rock-salt HfN (Fm-3m) / r²SCAN (remark: doubtful) / avg. NN distance rNN: 2.256 angstrom
In5Ga3Se8 (P3m1), +3.6% shear strain between [0001] and [1-100] / r2SCAN+D3(BJ) / avg. NN distance rNN: 2.576 angstrom / shortest Ga–X distance (X in the first shell): 2.507 angstrom / longest center-to-vertex distance in the Ga coordination polyhedron: 2.613 angstrom
ordered In0.5Ga0.5As (R3m, no. 160), lattice fixed to that of InGaP2 / PBEsol / avg. NN distance rNN: 2.408 angstrom / As-site bond length averaged over the 4 nearest neighbours: 2.455 angstrom
Si3N4 (P31c, no. 159), lattice fixed to that of Ge3N4 / r²SCAN / avg. NN distance rNN: 1.822 angstrom / Si-site bond length averaged over the 4 nearest neighbours: 1.833 angstrom
CdSnO3 (R-3, no. 148), lattice fixed to that of CoSnO3 / PBEsol / avg. NN distance rNN: 2.007 angstrom / Cd-site bond length averaged over the 6 nearest neighbours: 2.217 angstrom
BaZrTe6 (Amm2, no. 38), (001) in-plane biaxial strain of +1.5%, no out-of-plane cell relaxation / PBE+D3(BJ) / avg. NN distance rNN: 3.110 angstrom / shortest Zr–X distance (X in the first shell): 2.932 angstrom / longest center-to-vertex distance in the Zr coordination polyhedron: 3.228 angstrom
In2GaSb3 (Cc, no. 9), (010) in-plane biaxial strain of +1%, no out-of-plane cell relaxation / r²SCAN / avg. NN distance rNN: 2.732 angstrom / shortest Sb–X distance (X in the first shell): 2.671 angstrom / longest center-to-vertex distance in the Sb coordination polyhedron: 2.860 angstrom
Mg2GePBr3 (P4/mmm, no. 123), lattice fixed to that of Mg2SnPBr3 / LDA / avg. NN distance rNN: 2.750 angstrom / Ge-site bond length averaged over the 6 nearest neighbours: 2.769 angstrom
Sr2TiMnO6 (P4/mmm), +1.5% shear strain between [110] and [001] / LDA (remark: not the ground state) / avg. NN distance rNN: 2.035 angstrom / shortest O–X distance (X in the first shell): 1.844 angstrom / longest center-to-vertex distance in the O coordination polyhedron: 1.939 angstrom
SnSi7 (P3m1), +3.6% uniaxial strain along [0001], other dimensions held / r²SCAN / avg. NN distance rNN: 2.421 angstrom / shortest Si–X distance (X in the first shell): 2.404 angstrom / longest center-to-vertex distance in the Si coordination polyhedron: 2.678 angstrom
alpha-Ga2O3 (R-3c, no. 167), (0001) in-plane biaxial strain of +1%, no out-of-plane cell relaxation / PBE / avg. NN distance rNN: 1.969 angstrom / shortest O–X distance (X in the first shell): 1.969 angstrom / longest center-to-vertex distance in the O coordination polyhedron: 2.122 angstrom
WSe2, atomically thin sheet, biaxial strain ε∥ = +0.5% / r²SCAN / avg. NN distance rNN: 2.537 angstrom / distance between the outermost atomic planes: 3.310 angstrom / shortest Se–X distance (X in the first shell): 2.537 angstrom / longest center-to-vertex distance in the Se coordination polyhedron: 2.537 angstrom
ordered PbHf0.5Zr0.5S3 (Pmm2, no. 25), lattice fixed to that of Pb2HfTiS6 / PBE / avg. NN distance rNN: 2.505 angstrom / Zr-site bond length averaged over the 5 nearest neighbours: 2.483 angstrom
In2GaAlAs4 (Pmm2), +1.2% shear strain between [100] and [001] / PBE / avg. NN distance rNN: 2.541 angstrom / shortest Ga–X distance (X in the first shell): 2.515 angstrom / longest center-to-vertex distance in the Ga coordination polyhedron: 2.529 angstrom
Fe3Ag3Ga2 (Pmmm, no. 47), +3.38% [010]/[001] shear strain / PBE / avg. NN distance rNN: 2.647 angstrom / shortest Ga–X distance (X in the first shell): 2.578 angstrom / longest center-to-vertex distance in the Ga coordination polyhedron: 2.970 angstrom
Zr2TaMoSi4 (Pmm2, no. 25), lattice fixed to that of Ti2TaMoSi4 / PBEsol / avg. NN distance rNN: 2.580 angstrom / Zr-site bond length averaged over the 12 nearest neighbours: 2.776 angstrom
LaAgO2 (R-3m, no. 166), lattice fixed to that of LuAgO2 / r²SCAN / avg. NN distance rNN: 2.037 angstrom / La-site bond length averaged over the 6 nearest neighbours: 2.287 angstrom
ordered In0.5Ga0.25Al0.25N (I-4, no. 82), +1.5% [100]/[001] shear strain / PBEsol / avg. NN distance rNN: 1.969 angstrom / shortest N–X distance (X in the first shell): 1.895 angstrom / longest center-to-vertex distance in the N coordination polyhedron: 2.161 angstrom
rutile SnO2 / PBEsol / avg. NN distance rNN: 2.062 angstrom / cell parameter a: 4.762 angstrom / cell parameter along the c axis: 3.206 angstrom; vs lab value: a = 4.738, c = 3.187 Å (tetragonal)
Ga2AlN2P (P3m1, no. 156), (0001) in-plane biaxial strain of +1.5%, no out-of-plane cell relaxation / PBE / avg. NN distance rNN: 2.035 angstrom / shortest Al–X distance (X in the first shell): 1.907 angstrom / longest center-to-vertex distance in the Al coordination polyhedron: 2.048 angstrom
ordered In0.25Al0.75P0.25As0.75 (Pm, no. 6), uniaxially strained by -2.4% along [001], zero transverse strain / PBEsol / avg. NN distance rNN: 2.425 angstrom / shortest Al–X distance (X in the first shell): 2.381 angstrom / longest center-to-vertex distance in the Al coordination polyhedron: 2.466 angstrom
Cs2ZnBr4 (Pnma, no. 62), uniaxially strained by +1.5% along [010], zero transverse strain / r²SCAN / avg. NN distance rNN: 2.781 angstrom / shortest Zn–X distance (X in the first shell): 2.408 angstrom / longest center-to-vertex distance in the Zn coordination polyhedron: 2.415 angstrom
Hf4Zr3Mn (Pmm2, no. 25), +3.38% [001]/[010] shear strain / PBE / avg. NN distance rNN: 2.997 angstrom / shortest Hf–X distance (X in the first shell): 2.911 angstrom / longest center-to-vertex distance in the Hf coordination polyhedron: 3.253 angstrom
TaOS (Cmmm, no. 65), lattice fixed to that of TaOSe / PBE / avg. NN distance rNN: 2.218 angstrom / S-site bond length averaged over the 3 nearest neighbours: 2.557 angstrom